With r²SCAN+rVV10, we obtain for GaEt3 adsorbed on 4H-SiC(0001), with one H on each top Si atom (coverage 1.02 per nm², intact) a total Bader charge summed over the adsorbate atoms, net of nuclear charge of -0.03 e and an adsorbate-induced shift of the vacuum level of 0.03 eV. Calculations on an O atom (bonded to 1 In, 1 Ga and 1 Zn; 2.46 Å from the defect) at an O vacancy (charge +2; the missing O was bonded to 1 In, 2 Ga and 1 Zn; nearest metals In at 2.3 Å, Ga at 2.3 Å, Ga at 2.4 Å, Zn at 2.9 Å and Ga at 3.0 Å) in a-InGaZnO (In:Ga:Zn = 3:2:1) with HSE06 on r²SCAN geometries (remark: such values missed their lab check; a learned potential made the glass) yield an oxygen-17 quadrupolar coupling C_Q of 5.47 MHz. Calculations on the recoil ejection of F from the surface of amorphous HfO₂ with fluorine, reconstructed (kick along the outward normal to the F atom, which has 2 F-Hf bonds to the surface and lies 1.66 Å below the highest atom, 1.19 nm² cell at 0 K) with r²SCAN+rVV10 on r²SCAN geometries (remark: not checked against measurements; a learned potential made the glass) yield an energy to remove a neutral F atom to infinity without relaxation of 7.60 eV. Calculations on the etch step (*N)2(*NH)Si(OH) + H2O(g) + H2O(g) → (*N)(*NH)Si(OH)2 + *NH + H2O(g) (H2O breaking the Si-N back bond (to *N), with a second H2O as the proton's relay) on OH/NH-terminated β-Si₃N₄(0001) (6.0 OH/nm², 6.0 NH/nm²) (1.50 nm² cell) with transition-state theory on HSE06-D3(BJ)//r²SCAN+rVV10 with a ωB97M-V cluster correction (remark: r2SCAN+rVV10 missed its lab check on barriers; the surface is metastable, as it has a lower form) yield a log10(k/s⁻¹) for barrier crossing from the adsorbed state at 25 °C of -25.8, a log10(k/s⁻¹) for barrier crossing from the adsorbed state at 250 °C of -9.9 and a log10(k/s⁻¹) for barrier crossing from the adsorbed state at 600 °C of -1.5. With r²SCAN+rVV10 on rescaled rev-vdW-DF2 geometries, we obtain for subsurface H migration toward the (100) surface of Rh (the most weakly bound atom of an adsorbed layer of 10.4 H atoms/nm² (6 per cell), with the others left on the surface, from its most stable site 2.15 to 4.3 Å deep to that up to 2.15 Å deep) (remark: not checked against measurements; the saddle leads to a state with another adatom moved) an effective barrier for the overall process, ZPE not included of 0.45 eV. With r²SCAN+rVV10, we obtain for the band of the O-H stretch of OH bonded to three Mo (one mode per cell) at the reacting site after the step H2O → OH* + H* (H2O dissociates at a bond to H) on Mo(110)-(2×1)-O surface, 0.5 ML O in threefold hollows (1.1 nm² cell) (remark: the product may have lower forms) an average interatomic distance in the bonds that stretch of 0.969 Å and a longitudinal Cartesian force constant between the bonded atoms of 46.5 eV/Å². Calculations on the reaction OH* + H* → H2O(g) (recombinative desorption) at an adatom and the nearest rest atom (N-H and Al-OH) on otherwise H-covered AlN(0001)-2×2 with N adatoms (1.00 nm² cell) with r²SCAN+rVV10 (remark: the saddle may be that of another motion) yield a zero-point energy correction to the activation energy of 0.03 eV. With TASK, we obtain for the arsenic vacancy near the interface between Al₂O₃ and Ga-terminated GaAs(001) (1.7 Å into the GaAs from interface 1, the upper cation-terminated (001) face of GaAs against Al2O3, at a site bonded to 4 Ga) (remark: one site in one model; one charge is only metastable; the defect moves or rebonds away from this site; includes a wider rearrangement of the stack; a lower state of another sort isn't counted; not converged with the cell's size; the same calculation in HSE06 missed its lab check) a Fermi level position above the GaAs VBM where the stable charge state changes between +2 and +1 of -0.29 eV. With r²SCAN on r²SCAN+rVV10 geometries, we obtain for a Ga atom (bonded to 4 Cl) of intact adsorbed Ga2Cl6 on α-cristobalite SiO₂(101) with 4.9 Q³ silanols/nm² (coverage 0.61 per nm²) (remark: partly dissociated, with a bond stretched by over 18%) a Q_Bader of Ga (ground state) of 1.60 e, a Q_Bader of Ga (final state, incl. core-hole charge) of 1.89 e and an extra electrons in the adsorbate's Bader volumes with the core hole relative to the ground state (overestimate of charge transfer) of 0.08. With ωB97M(2) with measured sublimation enthalpies, we obtain for the reaction Ir(CH2CHCH2)3(g) + 21/2 chd(g) → Ir(s) + 21/2 C6H6(g) + 9 CH4(g) (chd: 1,3-cyclohexadiene) (remark: the same calculation in ωB97M-V missed its lab check) a reaction enthalpy ΔH at T = 298 K of -11.81 eV. With r²SCAN+rVV10, we obtain for the band of the rock of CH3 bonded to N (the highest in wavenumber of 3 such; one mode per cell) at the reacting site after the step SiMe3(NMe2) → SiMe3* + NMe2* on clean W(110) surface (1.1 nm² cell) (remark: not checked against measurements; the product may have lower forms) an out-of-plane IR intensity per cell of 4.1 km/mol. With r²SCAN with semicore states, we obtain for an O atom (bonded to 1 In and 2 Ga at 1.87 to 2.17 Å) in amorphous In-Ga oxide (In:Ga = 1:2) (defect-free, quenched sample 8) (remark: such values missed their lab check; a learned potential made the glass) an oxygen-17 quadrupolar coupling C_Q of 3.66 MHz. With ωB97X-D3(BJ), we obtain for gaseous W(CH3CH2O)F5 a dipole moment μ of 4.98 D. Calculations on the reaction Ru(cymene)(tmm)* + O* → Ru(cymene)* + CH2C(CH2)CH2O* on Ru(0001) precovered with 5.0 O per nm² (1.59 nm² cell, cymene: p-cymene, tmm: trimethylenemethane) with r²SCAN+rVV10//rev-vdW-DF2 (remark: the same calculation in rev-vdW-DF2 missed its lab check on clean surfaces' barriers; the clean surface's value is doubtful; DFT didn't follow the whole path; the clean surface's cell may differ in width; it binds differently on the clean surface) yield a ΔΔE_TS (covered − clean, each vs. gas phase) of -0.18 eV. Calculations on Hf-doped layered hexagonal Al₀.₇₅Sc₀.₂₅N with charge-compensating cation vacancies (Hf on 6.25%, vacancies on 2.08% of cation sites), layers held flat (clamped to the wurtzite phase's (0001) plane at +2% biaxial strain, one quasi-random Al32Sc12Hf3N48 cell) with GGA-PBEsol (remark: not checked against measurements) yield an energy above the wurtzite film of 64.6 meV per formula unit. With RPBE, we obtain for diffusion of the pair of substitutional Ta and a vacancy on Al sites in bulk Al3Sc (remark: the same calculation in r2SCAN missed its lab check) an E_mig of 1.52 eV. With PBEsol ΔSCF on r²SCAN geometries, we obtain for a Nb substitutional on Zr adjacent to a vacancy on the Zr sublattice in m-zirconia (charge -3, atom: Nb with 7 O at 1.81 to 2.40 Å, part of the defect) (remark: such values missed their lab check, which had only other elements) a Nb 3d core-level binding energy shift relative to substitutional Nb on the Zr site in charge state +1 of -1.08 eV. Calculations on an In atom (bonded to 6 O at 2.10 to 2.35 Å) in amorphous In₂O₃ (defect-free, quenched sample 6) with r²SCAN with semicore states (remark: such values missed their lab check, which had only other elements; a learned potential made the glass) yield a ¹¹⁵In nuclear quadrupole coupling constant (C_Q) of 173 MHz. With B3LYP-D4/C-PCM, we obtain for the second reaction intermediate (IM2) in the aqueous-phase Zr–O scission of the ZrO₂ model cluster Zr(OH)₃-OZr(OH)₃ by HF (1 further explicit water, etchant at 1 mol/L, a path on which the metal first binds the new group; at this point: with the bond whole and a new group other than water on the metal) a Zr–O_LG distance (LG: leaving group) of 2.201 Å, a Zr–F bond distance (new bond) of 2.008 Å and a ∠(new ligand–central atom–leaving group) of 171 °. Calculations on gaseous TeH(NHtBu) (name: (tert-butylamido)hydridotellurium) with G0W0@ωB97X-D3(BJ)//ωB97X-D3(BJ) (remark: not checked against measurements) yield an E_B of occupied level 8 (numbered from the HOMO, degenerate levels grouped) of 14.0 eV, an E_B of occupied level 9 (numbered from the HOMO, degenerate levels grouped) of 14.5 eV, an E_B of occupied level 10 (numbered from the HOMO, degenerate levels grouped) of 15.4 eV, an E_B of occupied level 11 (numbered from the HOMO, degenerate levels grouped) of 16.1 eV, an E_B of occupied level 12 (numbered from the HOMO, degenerate levels grouped) of 18.3 eV and an E_B of occupied level 13 (numbered from the HOMO, degenerate levels grouped) of 19.8 eV. With ωB97X-D3(BJ), we obtain for the transition state of the gas-phase ligand exchange Rh(hfac)(CO)2 + Si2H6 → RhH(CO)2 + CF3C(O)CHC(CF3)OSiH2SiH3 (singlet path, step 2 of 2; hfac: hexafluoroacetylacetonate) a rhodium–oxygen distance for the bond that the reaction cleaves of 2.18 Å, a Mayer bond order for the rhodium–oxygen bond that undergoes cleavage in the reaction of 0.18, a silicon–hydrogen distance for the bond that the reaction cleaves of 3.46 Å, a Mayer bond order for the silicon–hydrogen bond that undergoes cleavage in the reaction of 0.00, a r(Rh–H) for the bond made in the reaction of 1.55 Å and a Mayer bond order of the Rh–H bond formed in the reaction of 0.89. Calculations on CuPd (space group Pm-3m) (in tension along [111], other stresses relaxed) with RPBE (remark: past the first instability in r2SCAN) yield a true stress σ at a tensile strain of 10% of 12.0 GPa, a true stress σ at a tensile strain of 12.5% of 13.2 GPa, a true stress σ at a tensile strain of 15% of 13.9 GPa, a true stress σ at a tensile strain of 17.5% of 14.3 GPa, a true stress σ at a tensile strain of 20% of 14.4 GPa and a true stress σ at a tensile strain of 22.5% of 14.2 GPa. Calculations on CH₂CNH(ads) → CH₂CN(ads) + H(ads) on Al/Cu-terminated η2-CuAl(001) in the b < c < a axis setting with harmonic transition-state theory on optB88-vdW//rev-vdW-DF2 (remark: the same calculation in rev-vdW-DF2 missed its lab check on barriers) yield a log10 k_fwd (s⁻¹) at 200 °C of -1.0, a log10 k_fwd (s⁻¹) at 300 °C of 1.5, a log10 k_fwd (s⁻¹) at 400 °C of 3.3, a base-10 logarithm of the per-site reverse rate constant in s⁻¹ at 300 °C and unit coverages of 2.0 and a base-10 logarithm of the reactive sticking coefficient at 300 °C of 0.0. With HISS + transition-state theory with r²SCAN prefactors, we obtain for H interstitial in 3:1:2 (In:Si:Zn) amorphous In-Si-Zn oxide (145-atom sample no. 4) (remark: a learned potential made the glass; the activation energy is too high, to judge by measurements on In-Ga-Zn oxides) a log10(D [cm²/s]) (q = +1, T = 100 °C) of -15.6, a log10(D [cm²/s]) (q = +1, T = 200 °C) of -12.7, a log10(D [cm²/s]) (q = +1, T = 300 °C) of -10.9 and a log10(D [cm²/s]) (q = +1, T = 400 °C) of -9.6.